Calculations on the gas-phase dissociative electron attachment e⁻ + RhH2F → RhHF + H⁻ with PBE0-D3(BJ)//ωB97X-D3(BJ) (remark: not checked against measurements; a species has a lower, rearranged form) yield a thermochemical threshold energy at 0 K of 2.06 eV.